crystal, symmetry, case, method, remark, result
θ-alumina, -, "Re(Al) (4-fold site), 1 in 12", DFT-PBEsol, doubtful: two programs disagree under PBEsol, largest spin moment on one atom 1.041 μB
Cs3Ag2Cl3Br2, Fmmm, "Te substituting for Cl (next to 6 Cs), 1 in 9", DFT-PBEsol, doubtful, substitution energy 3.30 eV
Ti7MoCN3, "Cm, No. 8", "neutral Mo(i), 36-atom cell, from the pure elements", DFT-PBEsol, -, formation energy 3.86 eV
ordered ZrBr0.5Cl2.5, "Amm2, No. 38", "S(Br), 1 in 4", r2SCAN+D3(BJ), -, computed widest gap near the Fermi level 0.482 eV
Heusler TiCo2Al, "Fm-3m, No. 225", "Re(Al), 1 in 8", MVS, -, density of states within about 0.4 eV of the Fermi level 0.415 states/eV per atom; spin polarisation near the Fermi level 55.52 %; net spin moment of the cell 12.01 μB; largest spin moment on one atom 1.208 μB
rock-salt BaO, Fm-3m, "Si substituting for O, 1 in 27", DFT-r2SCAN, -, lattice constant a 5.593 Å; mean distance from the doped site to its 6 nearest neighbours 3.058 Å; change in volume per atom 2.655 %
CaRhSi, "P4/nmm, No. 129", "In(Si), 1 in 8", DFT-PBEsol, -, substitution energy 1.12 eV
ordered Ga0.5Al0.5As0.25Sb0.75, "P3m1, No. 156", "neutral Ga(Al) (site 2 of 2), 32-atom cell, from the pure elements", DFT-HSE06, doubtful: it includes the strain energy of another functional's geometry, formation energy 0.09 eV